Computed values

AM05 gives trigonal Li3AgAu2At6 (P31m, No. 157) (remark: doubtful: it includes the strain energy of another functional's geometry) a formation energy of -0.61 eV/atom. HSE06 predicts that orthorhombic Hf3Ti3Mo2WCu3 (Imm2, No. 44) has a formation energy of 0.02 eV/atom. PET-OMAD-S (machine-learned potential) predicts that NbCu2Al3 (P4/mmm) has a formation energy of -0.22 eV/atom. r2SCAN predicts that InGa3Sb2As2 (R3m) has a formation energy of -0.31 eV/atom. HSE06 gives orthorhombic PbHg4Se5 (Imm2, No. 44) a formation energy of -0.32 eV/atom. LDA predicts that orthorhombic AuSbS3 (Cmc2_1, No. 36) (remark: doubtful: it relaxed to a cell whose proportions differ from the given one's by over 8%) has a formation energy of -0.24 eV/atom. When BaV2O6 (C222) is measured, the formation enthalpy is -2282 kJ/mol (298 K). N12 gives orthorhombic BaV2O6 (C222, No. 21) a formation energy of -2.55 eV/atom. optB88-vdW predicts that tetragonal AgIn4AlSe8 (P-42m, No. 111) has a formation energy of -0.57 eV/atom. rVV10 gives monoclinic SnMoSe4 (Cm, No. 8) a formation energy of -0.23 eV/atom. HSE06 predicts that SrLa2AlO (P4/mmm) has a formation energy of -1.30 eV/atom. LDA gives ZnGe4O9 (C2) (remark: doubtful: it includes the strain energy of another functional's geometry) a formation energy of -1.79 eV/atom. r2SCAN predicts that Cs2NaRhCl6 (Fm-3m) has a formation energy of -1.73 eV/atom. mBEEF gives orthorhombic ZnHg2Te3 (I2_12_12_1, No. 24) (remark: doubtful: it includes the strain energy of another functional's geometry) a formation energy of -0.19 eV/atom. r2SCAN gives rhombohedral KRhS2 (R-3m, No. 166) a formation energy of -0.95 eV/atom. HSE06 gives SrBiSe3 (C2/m) a formation energy of -1.01 eV/atom. PBEsol predicts that orthorhombic SnHfSi2O8 (Cmm2, No. 35) has a formation energy of -2.57 eV/atom. optB88-vdW predicts that rhombohedral Cd2In3GaO8 (R-3m, No. 166) (remark: doubtful: it includes the strain energy of another functional's geometry) has a formation energy of -1.66 eV/atom. r2SCAN-L gives orthorhombic ScSi (Pnma, No. 62) a formation energy of -0.80 eV/atom. r2SCAN+SOC gives rhombohedral Mg4SSe2Te (R3m, No. 160) a formation energy of -1.38 eV/atom. r2SCAN predicts that orthorhombic HfZrCN (Pmn2_1, No. 31) has a formation energy of -1.13 eV/atom. PBEsol predicts that monoclinic NiPdAg2O4 (P2/m, No. 10) has a formation energy of -0.44 eV/atom. r2SCAN+D3(BJ) predicts that trigonal HfMoS3Te (P3m1, No. 156) has a formation energy of -1.00 eV/atom. r2SCAN gives Rb2KI3 (P-3m1) a formation energy of -1.84 eV/atom. r2SCAN gives In4GaPAs4 (R3m) a formation energy of -0.39 eV/atom.